rVV10 predicts that CuSnS₃ in R-3, rhombohedral has a theoretical VBM–CBM gap of 0.00 eV.

RS-DDH predicts that K₃ScBr₆ in C2/m, monoclinic has a theoretical VBM–CBM gap of 6.31 eV.